Simulation summary

Crystal & Space group & Method & Result \\
\hline
SrCoIrGe2 & I-4m2, No. 119 & r²SCAN & electron occupation of the 4p subshell per germanium atom 3.1; centre of gravity of the occupied Ge 4p states with respect to the Fermi energy -3.57 eV \\
Rh2PtZn3 & P4/mmm & r²SCAN & electron occupation of the 4d subshell per rhodium atom 8.7; centre of gravity of the occupied Rh 4d states with respect to the Fermi energy -1.97 eV; electron occupation of the 5d subshell per platinum atom 9.3; centre of gravity of the occupied Pt 5d states with respect to the Fermi energy -3.29 eV; electron occupation of the 3d subshell per zinc atom 10; centre of gravity of the occupied Zn 3d states with respect to the Fermi energy -6.90 eV \\
C14H13N3OS & P-1, No. 2 & r²SCAN+rVV10 & electron occupation of the 2p subshell per carbon atom 2.7; band center ε_2p − E_VBM of occupied C states -5.17 eV; electron occupation of the 1s subshell per hydrogen atom 0.7; band center ε_1s − E_VBM of occupied H states -6.19 eV; electron occupation of the 2p subshell per oxygen atom 4.6; band center ε_2p − E_VBM of occupied O states -3.69 eV \\
NH2TeF5 & P21, No. 4 & r²SCAN+rVV10 & electron occupation of the 5p subshell per tellurium atom 1.1; band center ε_5p − E_VBM of occupied Te states -6.31 eV; electron occupation of the 2p subshell per fluorine atom 5.5; band center ε_2p − E_VBM of occupied F states -3.70 eV \\
SrRh4Sn2 & P42/mnm, No. 136 & r²SCAN & electron occupation of the 4d subshell per rhodium atom 8.4; centre of gravity of the occupied Rh 4d states with respect to the Fermi energy -2.39 eV; electron occupation of the 5s subshell per tin atom 1.4; centre of gravity of the occupied Sn 5s states with respect to the Fermi energy -7.95 eV; electron occupation of the 5p subshell per tin atom 2.8; centre of gravity of the occupied Sn 5p states with respect to the Fermi energy -3.07 eV \\
La2(CN2)3 & C2/m, No. 12 & r²SCAN & electron occupation of the 5d subshell per lanthanum atom 1.2; band center ε_5d − E_VBM of occupied La states -3.66 eV; electron occupation of the 4f subshell per lanthanum atom 0.2; band center ε_4f − E_VBM of occupied La states -2.26 eV; electron occupation of the 2p subshell per carbon atom 1.9; band center ε_2p − E_VBM of occupied C states -4.64 eV \\
Ba3CeMn2O9 & P-3m1, No. 164 & r²SCAN+U & electron occupation of the 3d subshell per manganese atom 4.8; band center ε_3d − E_VBM of occupied Mn states -3.80 eV; electron occupation of the 2p subshell per oxygen atom 5.0; band center ε_2p − E_VBM of occupied O states -1.96 eV \\
AgVTe4 & C2/m, No. 12 & r²SCAN+rVV10 & electron occupation of the 5p subshell per tellurium atom 4.3; centre of gravity of the occupied Te 5p states with respect to the Fermi energy -3.13 eV \\